Within B1WC, Cs2Hg2S3 (C2/m) is found to have a calculated minimum vertical band gap of 1.518 eV. Within LDA, GaAlAs2 (P-4m2) (+5.4% shear strain between [100] and [001]) is found to have a calculated minimum vertical band gap of 0.865 eV. Within LDA, Ca3Ga2O6 (I4/mmm) (-2% uniaxial strain along [100]) is found to have a calculated minimum vertical band gap of 2.421 eV. C18H16Se2 (P21/c) was studied in RS-DDH, where its calculated minimum vertical band gap equals 4.507 eV. Within Hartree-Fock, Ag2YGaGeO6 (C2) is found to have a calculated minimum vertical band gap of 10.80 eV. sodium diselenide (Cmce) was studied in HSE03, where its calculated minimum vertical band gap equals 1.806 eV and its harmonic mean of the directional hole effective masses equals 0.895 m0. Sr2HfPtO6 (Fm-3m) (at 10 GPa) was studied in WC, where its calculated minimum vertical band gap equals 2.228 eV. C18H8N4O2 (C2/m) (at 1 GPa) was studied in vdW-DF-cx, where its calculated minimum vertical band gap equals 1.386 eV. Within DD-r²SCANH, Cs6OSe2 (P-3m1) (at 0.5 GPa) is found to have a calculated minimum vertical band gap of 3.733 eV and a median energy of optical transitions of 7.633 eV. Within HSE06@PBE, MgZnSSe (R3m) (+1% biaxial strain in the (10-10) plane) is found to have a calculated minimum vertical band gap of 2.865 eV. SrCaFeN2 (C2/m) (-0.75% uniaxial strain along [100]) was studied in PBEsol, where its calculated minimum vertical band gap equals 0.573 eV. Cd2Al2Se3Te2 (P-3m1) (+3% biaxial strain in the (0001) plane) was studied in rev-vdW-DF2, where its calculated minimum vertical band gap equals 0.926 eV.